With r2SCAN ΔSCF on r2SCAN+rVV10 geometries, we obtain for a surface Ta atom (bonded to 5 N, and to N of the adsorbate; 0.6 Å below the adsorbate-free surface's top heavy atom) beside intact adsorbed NH3 on TaN(100) (cubic, clean, distorted) (coverage 0.65 per nm²) (remark: its lab check passed, but had no case like this; the thin slab distorts; the surface is metastable, as it has a lower form; the slab is probably too thin, so it may be 0.4 eV off) a core-level Ta 4f7/2 binding-energy shift (relative to the substrate's own line) of -0.13 eV, an initial-state part of the Ta 4f7/2 shift (relative to the substrate's own line) of -0.26 eV and a final-state (screening) part of the Ta 4f7/2 shift (relative to the substrate's own line) of 0.13 eV.